{"compound": "SrCaCuGe₂Si", "space_group": "Fmmm", "system": "Ca_{Sr}⁰ center, 24-atom cell", "method": "v2-sregTM", "electronic density of states near the Fermi level (within about 0.4 eV) [states/eV per atom]": 0.239}
{"compound": "PdTeI", "space_group": "P42/mmc", "system": "Br substituting for Te, 1 in 8", "method": "WC", "remark": "doubtful: it includes the strain energy of another functional's geometry", "substitution energy E_sub [eV]": -0.04}